DFT results

Crystal & Space group & Case & experimental value & Method & Remark & Result \\
\hline
Pb2ZrRuO6 & R3m, No. 160 & - & - & DFT (PBEsol) & - & formation energy per atom -1.81 eV per atom \\
CuFeNbO4 & P4_322, No. 95 & - & - & PBE+U & - & cell length a 6.332 angstrom; unit cell dimension c 9.213 angstrom \\
ordered Hf0.25Zr0.75O2 & P-4m2, No. 115 & - & - & HSE06@PBE & - & calculated bandgap energy 6.17 eV \\
ordered Mg0.4Zn0.6S & R3m, No. 160 & +3% biaxial strain in (0001), no Poisson relaxation & - & DFT (PBEsol) & - & directional harmonic mean hole mass ⟨1/mh*⟩⁻¹ 0.531 m_e; E(ε) − E(0) 16.75 meV atom⁻¹; ⟨σ∥⟩ (tension positive) 4.252 GPa \\
Ni6Sn4C & P6_3/mmc, No. 194 & - & - & DFT (PBE) & - & net magnetic moment μ 0.00 μB/atom \\
V6O7F5 & Amm2, No. 38 & Amm2 ordered phase, 43% dissimilar pairs & - & WC & - & net magnetic moment μ 0.61 μB/atom \\
TiSiC2 & R3m & - & - & PET-MAD-S 1.6 (machine-learned potential) & - & atomic volume 11.7 Å³ per atom \\
WSiC2 & I-42d, No. 122 & - & - & DFT (PBE) & doubtful: it includes the strain energy of another functional's geometry & formation energy per atom 0.44 eV per atom \\
ZnIn2HfO6 & R-3 & - & - & SevenNet-l3i5 (machine-learned potential) & - & formation energy per atom -2.02 eV per atom \\
Li8HfO6 & R-3, No. 148 & - & - & HSE06@PBE & - & calculated bandgap energy 7.33 eV \\
ordered In0.5Ga0.5As & Cm, No. 8 & +1.6% strain along the [010] axis, no transverse cell relaxation & - & DFT (PBEsol) & - & E(ε) − E(0) 1.828 meV atom⁻¹; axial stress under uniaxial loading (tensile positive) 1.574 GPa \\
HgVAl4Se8 & F-43m, No. 216 & - & - & DFT (PBEsol) & - & formation energy per atom -0.64 eV per atom \\
InS & - & sheet & - & HSE06@PBE & - & calculated bandgap energy 2.76 eV \\
ordered WS0.25Se1.5Te0.25 & Cm, No. 8 & under biaxial strain of -0.75% in the (100) plane & - & rev-vdW-DF2 & - & atomic volume 20.7 Å³ per atom \\
Sr2ScNbO6 & I4/m & +3% uniaxial strain along [100] & - & WC & - & atomic volume 13.2 Å³ per atom \\
Sr2PbZrO6 & Fm-3m, No. 225 & - & - & DFT (r2SCAN) & doubtful & directional harmonic mean hole mass ⟨1/mh*⟩⁻¹ 1.294 m_e \\
Ca3P2O8 & R-3m & - & Ca3P2O8 (β, R3c): formation enthalpy = -4136 kJ/mol, or -3.297 eV/atom (298 K) & MACE-MPA-0 (machine-learned potential) & - & formation energy per atom -3.03 eV per atom \\
B6N5As & R32, No. 155 & at a pressure of 4.5 GPa & - & rev-vdW-DF2 & - & (V − V0)/V0 -8.982 % \\
ordered CsCd0.5Hg0.5Cl3 & Fm-3m, No. 225 & - & - & PET-MAD-S 1.6 (machine-learned potential) & - & wavenumber of the lowest-lying optical phonon at the Brillouin zone centre (negative if imaginary) 18.34 cm^-1 \\
ordered W0.5Mo0.5S2 & - & 2D slab, uniaxial ΔL/L0 = +3% along the in-plane direction orthogonal to a shortest lattice vector & - & DFT (LDA) & - & VBM depth below vacuum 6.07 eV \\
Ag6GaSb & P-6m2, No. 187 & - & - & PET-OMAD-S (machine-learned potential) & - & formation energy per atom 0.01 eV per atom \\
ordered Ga0.75Al0.25Sb & Pmm2, No. 25 & - & - & HSE06@PBE & doubtful: the step to a band edge, which was taken from another method's bands, may not hold here & calculated minimum direct energy gap 0.965 eV \\
Sr2HfSnO6 & I4/m, No. 87 & - & - & r²SCAN+rVV10 & doubtful: it includes the strain energy of another functional's geometry & formation energy per atom -3.23 eV per atom \\
ordered Ga0.5Al0.5P0.5Sb0.5 & P3m1, No. 156 & shear strain of +3.38% between the [1-100] and [0001] directions & - & hybrid DFT (HSE06) & doubtful: the step to a band edge, which was taken from another method's bands, may not hold here & calculated bandgap energy 0.00 eV \\